First-principles data

PBEsol gives ScCo$_{4}$Zn (No. 216) (+3% uniaxial strain along [111]) an average volume per atom of 12 A^3/atom. HSE06 predicts that BaAgAuF6 (C2) (+6.75% shear deformation between [001] and [010]) has a lowest zone-centre optic mode frequency (negative when imaginary) of 36.14 1/cm. r2SCAN+D3(BJ) gives 8H-zinc sulfide (-3.6% biaxial strain in the (10-10) plane, other dimensions held) an energy difference ΔE with respect to the unstrained lattice of 31.89 meV/atom and a mean biaxial stress (tension positive) of -7.908 GPa. LDA predicts that ordered Mg$_{0.8}$Cd$_{0.2}$Se (No. 160) has an E$_{form}$ of -1.0 eV atom⁻¹. HSE06 predicts that B$_{4}$N$_{2}$AsP (No. 6) (at 3 GPa) (remark: doubtful) has a calculated direct band gap of 1.048 eV. PBEsol gives MgCu$_{2}$Ga (No. 123) (remark: without LO-TO splitting) an ω$_{max}$(Γ) of 302 1/cm. v2-sregTM predicts that KCdP (No. 187) has a directionally averaged hole effective mass (harmonic mean) of 0.214 m_0. RS-DDH gives Mg2LiInSe4 (Cm) a calculated energy band gap of 2.7 eV. rVV10 predicts that ordered MoS$_{0.25}$Te$_{1.75}$ (No. 156) (-1% uniaxial strain along [0001]) (remark: without LO-TO splitting) has an ω$_{max}$(Γ) of 345 1/cm. LDA predicts that Zr$_{2}$IrNi$_{3}$ (No. 166) has an average volume per atom of 14 A^3/atom. Hartree-Fock predicts that Al3P2As (I-4m2) (remark: without LO-TO splitting) has an ω$_{max}$(Γ) of 482 1/cm. PET-OMAD-S+D3(BJ) (machine-learned potential) gives ZrGe$_{2}$N$_{4}$ (No. 160) an average volume per atom of 11 A^3/atom. MACE-MPA-0 (machine-learned potential) predicts that germanium disulfide (GeS$_{2}$) (No. 194) (remark: doubtful: it includes the strain energy of another functional's geometry) has an energy difference ΔE with respect to the I-42d phase of 468.5 meV/atom. HSE06 predicts that Pb$_{4}$PtS$_{4}$Se (No. 166) has an average volume per atom of 24 A^3/atom. r2SCAN gives Ti$_{4}$WNi$_{3}$ (No. 123) an average volume per atom of 14 A^3/atom. WC predicts that Sr2Sn (Fm-3m) has a calculated energy band gap of 0.4 eV. HSEsol+SOC predicts that La$_{2}$Pd$_{2}$GeAs (No. 187) (at 2 GPa) has a DOS within ~0.2 eV of E$_{F}$ of 0.473 states/eV per atom. AM05 predicts that Ga$_{5}$PAs$_{3}$Sb (No. 160) (+0.75% uniaxial strain along [11-20]) has a calculated energy band gap of 0.0 eV. HSE06 predicts that Tl2AgIrCl6 (P-3m1) (lattice parameters set to Cs2AgIrCl6 values) (remark: without LO-TO splitting) has an ω$_{max}$(Γ) of 316 1/cm. mBEEF predicts that SrGaAlTe$_{2}$S$_{2}$ (No. 30) has a directionally averaged hole effective mass (harmonic mean) of 1.137 m_0 and a formation energy referenced to the P4/nbm phases of SrGaAlTe$_{4}$ and SrGaAlS$_{4}$ of 48.33 meV/atom. PBEsol gives KYO$_{2}$ (No. 194) a low-frequency dielectric constant of 14. PBEsol predicts that Cs2Li3I5 (C2/m) (at 8 GPa) (remark: without LO-TO splitting) has an ω$_{max}$(Γ) of 436 1/cm. r2SCAN predicts that TaNi$_{2}$B$_{2}$ (No. 139) has a calculated energy band gap of 0.0 eV. PET-OMat-S (machine-learned potential) predicts that TaVSi2Sb2 (P4mm) has a second-order elastic constant C$_{44}$ of 107.5 GPa, an isotropic Poisson ratio (VRH) of 0.207, a longitudinal sound speed in the polycrystalline material of 5.665 km s⁻¹, an isotropic aggregate V$_{S}$ of 3.443 km s⁻¹ and a Debye temperature (elastic) of 435.9 K.